1. K4CdP2 in R-3m, element: K: r2SCAN+rVV10, harmonic single-axis r.m.s. atomic displacement √⟨u²⟩ of K at T = 298 K (r2SCAN with van der Waals correction) 0.176 Å